DFT results

Task: estimate the r²SCAN+rVV10 on rev-vdW-DF2 geometries result for an ordered monolayer of the phosphonic acid C12H24F3O3P (R-PO(OH)2 → RPO3H* + ½ H2, R = 12,12,12-trifluorododecyl) on clean Cu(111) single-crystal surface (3.64 molecules/nm², 1 per cell) (remark: not checked against measurements).
Answer: per-molecule reaction energy ΔEr (from the uncoated surface and gaseous reactant, ΔEr < 0 favorable) -2.64 eV and substrate workfunction (WF) before SAM deposition 4.95 eV

Q: What does rev-vdW-DF2 give for an ordered monolayer of the phosphonic acid C8H19O3P (R-PO(OH)2 → RPO3H* + H*, R = octyl, H* on a surface anion) on bare monoclinic HfO2(-111) (2.29 molecules per nm², 1 per cell) (remark: not checked against measurements; protons moved, so the layer isn't quite the equation's product)?
A: The per-molecule reaction energy ΔEr (from the uncoated surface and gaseous reactant, ΔEr < 0 favorable) is -4.08 eV and the area-normalized reaction energy with respect to the uncoated substrate and the vapor (negative values favorable) is -9.4 eV/nm².

Task: estimate the rev-vdW-DF2 result for an ordered monolayer of the thiol C4H10S (R-SH → RS* + ½ H2, R = butyl) on clean Mo(110) single-crystal surface (4.77 molecules/nm², 1 per cell) (remark: not checked against measurements).
Answer: per-molecule reaction energy ΔEr (from the uncoated surface and gaseous reactant, ΔEr < 0 favorable) -2.67 eV, area-normalized reaction energy with respect to the uncoated substrate and the vapor (negative values favorable) -12.7 eV/nm² and substrate workfunction (WF) before SAM deposition 4.85 eV

Task: estimate the r²SCAN+rVV10 on rev-vdW-DF2 geometries result for an ordered monolayer of the thiol C7H8S (R-SH → RS* + H*, R = benzyl, H* on a surface anion) on pristine (111) face of Cu2O (4.84 molecules/nm², 3 per cell) (remark: not checked against measurements; a non-stoichiometric surface may be more stable; the molecules pull a cation off the surface, and may etch it).
Answer: per-molecule reaction energy ΔEr (from the uncoated surface and gaseous reactant, ΔEr < 0 favorable) -2.17 eV

Q: What does r²SCAN+rVV10 on rev-vdW-DF2 geometries give for an ordered monolayer of the amine C4H11N (R-NH2 → RNH2*, R = butyl) on clean W(110) single-crystal surface (4.04 molecules/nm², 2 per cell) (remark: not checked against measurements)?
A: The per-molecule reaction energy ΔEr (from the uncoated surface and gaseous reactant, ΔEr < 0 favorable) is -1.47 eV and the substrate workfunction (WF) before SAM deposition is 5.02 eV.

Task: estimate the rev-vdW-DF2 result for an ordered monolayer of the aminosilane C16H21NSi (O-H* + R-SiMe2(NMe2) → O-SiMe2R* + HNMe2, R = biphenyl-4-yl) on hydroxylated (0001) surface of α-Al2O3 with a bridging OH coverage of 15.3 per nm² (2.04 molecules/nm², 2 per cell) (remark: not checked against measurements).
Answer: per-molecule reaction energy ΔEr (from the uncoated surface and gaseous reactant, ΔEr < 0 favorable) -0.88 eV and area-normalized reaction energy with respect to the uncoated substrate and the vapor (negative values favorable) -1.8 eV/nm²